First-principles data

rev-vdW-DF2 predicts that cyclo[CH2CH2CHCHCH] adsorbed on Rh(100) (remark: this method missed its lab check) has a formation energy ΔE_f with respect to gaseous CH4 and H2 of 3.37 eV.
optB88-vdW//rev-vdW-DF2 gives Mo(N(CH3)2)3 adsorbed on Mo/Si-terminated tetragonal MoSi2(110) (remark: the same calculation in rev-vdW-DF2 missed its lab check) an E_f (vs. Mo(s), CH4(g), NH3(g), H2(g)) of 3.12 eV.
HISS predicts that gallium vacancy near the heterointerface of pseudomorphic Al0.25Ga0.75N grown on GaN(0001) (4.2 Å into the Al0.25Ga0.75N from interface 1, the Ga face, (0001), of GaN against Al0.25Ga0.75N, at a site bonded to 4 N, Fermi level at the VBM of GaN, against α-Ga) (remark: one site in one model; a broken-symmetry spin state; a hybrid's energy for a metal is a doubtful reference; not checked against measurements) has a defect formation energy E_f for q = +1 of 6.69 eV.
rev-vdW-DF2 predicts that Co(PF3)4 on Si-terminated CoSi2(111) with 6.1 preadsorbed Si atoms per nm² (surface cell area 1.49 nm²) (remark: this method missed its lab check on clean surfaces; the surface itself rearranges) has an E_f (vs. Co(s), HF(g), PH3(g), H2(g)) of -8.92 eV and a change in E_ads with respect to the pristine surface (positive = less strongly bound) of -1.28 eV.
HSE06 hybrid DFT predicts that La substituting for Si near the a-La2O3/a-SiO2 interface (3.0 Å into the amorphous SiO2 from interface 1, at a site bonded to 4 O, Fermi level at the VBM of amorphous La2O3, against double hcp La and Si) (remark: one site in one model; includes a wider rearrangement of the stack; not converged with the cell's size; a hybrid's energy for a metal is a doubtful reference; not checked against measurements) has a defect formation energy E_f for q = -1 of 1.24 eV.
r2SCAN+rVV10//rev-vdW-DF2 gives C2H5 adsorbed on the Ru(0001) surface with 1.9 preadsorbed EtCp ligands per nm² (surface cell area 1.59 nm²) (remark: the same calculation in rev-vdW-DF2 missed its lab check on clean surfaces) a formation energy ΔE_f with respect to gaseous CH4 and H2 of 1.12 eV.
HISS gives interstitial O near the a-SiO2/a-InGaZnO4 interface (5.7 Å into the amorphous InGaZnO4 from interface 1, bonded to 1 In + 1 O + 1 Zn at charge +2, bonded to 2 Ga + 1 In + 1 Zn at charge -2, Fermi level at the VBM of amorphous InGaZnO4, against O2 molecules) (remark: one site in one model; includes a wider rearrangement of the stack; the defect moves or rebonds away from this site; not converged with the cell's size; its depth differs with its charge; not checked against measurements) a defect formation energy E_f for q = -2 of 6.16 eV.
HISS predicts that an C atom in an interstitial position near the boundary between nitrided SiO2 and 4H-SiC polar faces (5.6 Å into the amorphous SiO2 from interface 2, the C face, (000-1), of 4H-SiC against nitrided SiO2, bonded to 2 O + 1 Si at charge +2, bonded to 1 O + 2 Si at charge -2, Fermi level at the VBM of 4H-SiC, against graphite) (remark: one site in one model; not checked against measurements) has a defect formation energy E_f for q = +1 of 3.25 eV.